DFT results

| formula | space group | method | computed bandgap [eV] |
|---|---|---|---|
| AlBiO3 | I4/m | r2SCAN | 2.42 |
| HgZn2BeTe4 | P-42m | G0W0 with spin-orbit coupling | 1.68 |